We ran r2SCAN meta-GGA on SrThB4C2 (R-3m) and found that its shear modulus of elasticity is 98 GPa and its E is 235 GPa.
We ran r2SCAN meta-GGA on Hf2W3Al (P6_3/mmc, hexagonal) and found that its shear modulus of elasticity is 73 GPa and its E is 195 GPa.
When antiperovskite La3InO (Pm-3m, cubic) is calculated with r2SCAN meta-GGA, the shear modulus of elasticity is 40 GPa and the E is 100 GPa.
When Cu6GaGe (P4/mmm, tetragonal) is calculated with r2SCAN meta-GGA, the shear modulus of elasticity is 52 GPa and the E is 138 GPa.
We ran r2SCAN meta-GGA on ScTa3N4 (P-3m1, trigonal) and found that its shear modulus of elasticity is 174 GPa and its E is 443 GPa.
When Mg2Fe3RhO8 (R-3m) is calculated with r2SCAN+U, the shear modulus of elasticity is 66 GPa and the E is 176 GPa.
When Th2CAs (Fd-3m, cubic) is calculated with r2SCAN+rVV10, the shear modulus of elasticity is 70 GPa and the E is 177 GPa.
We ran r2SCAN+rVV10 on Bi3SbS6 (P2_1/m, monoclinic) and found that its shear modulus of elasticity is 12 GPa and its E is 31 GPa.
We ran r2SCAN meta-GGA on Sc3Ni7B2 (R-3m) and found that its shear modulus of elasticity is 82 GPa and its E is 212 GPa.
We ran GGA-PBEsol on TiV4RuAg2 (P4/nmm, tetragonal) and found that its shear modulus of elasticity is 54 GPa and its E is 146 GPa.
When TlCO3 (R-3, rhombohedral) is calculated with r2SCAN+rVV10, the shear modulus of elasticity is 17 GPa and the E is 47 GPa.
When CaTi36Si17N18 (P-6m2, hexagonal) is calculated with r2SCAN meta-GGA, the shear modulus of elasticity is 119 GPa and the E is 294 GPa.
When Ti13Nb3As12 (R3) is calculated with r2SCAN meta-GGA, the shear modulus of elasticity is 75 GPa and the E is 192 GPa.
When Zr5Ga2C3 (R-3m, rhombohedral) is calculated with r2SCAN meta-GGA, the shear modulus of elasticity is 105 GPa and the E is 253 GPa.
We ran r2SCAN meta-GGA on CaB4O7 (Pmn21) and found that its shear modulus of elasticity is 124 GPa and its E is 289 GPa.
We ran r2SCAN+U on nickel(II) metavanadate (C2/m, monoclinic) and found that its shear modulus of elasticity is 40 GPa and its E is 100 GPa.
We ran r2SCAN+rVV10 on Y6In2N (Fm-3m, cubic) and found that its shear modulus of elasticity is 44 GPa and its E is 107 GPa.
When Tl2W3O12 (C2/c, monoclinic) is calculated with r2SCAN+U, the shear modulus of elasticity is 26 GPa and the E is 68 GPa.
We ran r2SCAN meta-GGA on CoNi2Si6 (P-3m1, trigonal) and found that its shear modulus of elasticity is 89 GPa and its E is 230 GPa.
When SbAsTe3 (C2/m) is calculated with r2SCAN+rVV10, the shear modulus of elasticity is 19 GPa and the E is 46 GPa.
We ran r2SCAN meta-GGA on TaNbN2 (Imm2, orthorhombic) and found that its shear modulus of elasticity is 245 GPa and its E is 594 GPa.
We ran r2SCAN+rVV10 on Sr2InO3Cl (P-421m) and found that its shear modulus of elasticity is 39 GPa and its E is 102 GPa.
We ran r2SCAN meta-GGA on LaY2SbN (Cmcm, orthorhombic) and found that its shear modulus of elasticity is 47.1 GPa and its E is 118 GPa.
We ran r2SCAN meta-GGA on AgHg2InS4 (I-42m, tetragonal) and found that its shear modulus of elasticity is 15 GPa and its E is 40 GPa.
We ran r2SCAN+rVV10 on Ge11Se20F4 (P-4, tetragonal) and found that its shear modulus of elasticity is 11 GPa and its E is 27 GPa.
We ran r2SCAN meta-GGA on Ti11Pt3B12C4 (P-3m1, trigonal) and found that its shear modulus of elasticity is 174 GPa and its E is 422 GPa.
We ran GGA-PBEsol on LiIrIn2 (Fm-3m, cubic) and found that its shear modulus of elasticity is 43 GPa and its E is 115 GPa.
We ran r2SCAN meta-GGA on Y4SbTe4 (I4/m, tetragonal) and found that its shear modulus of elasticity is 30 GPa and its E is 73 GPa.
We ran r2SCAN meta-GGA on Rb4Fe16GeAsTe14 (Cm, monoclinic) and found that its shear modulus of elasticity is 13 GPa and its E is 33 GPa.
We ran r2SCAN meta-GGA on LuY9Co8Al6 (Pm, monoclinic) and found that its shear modulus of elasticity is 36 GPa and its E is 93 GPa.
We ran r2SCAN+rVV10 on MgZnHfS4 (P4122) and found that its shear modulus of elasticity is 36 GPa and its E is 94 GPa.
When CsY3Sc2Zr3N9 (P3m1, trigonal) is calculated with r2SCAN+rVV10, the shear modulus of elasticity is 105 GPa and the E is 261 GPa.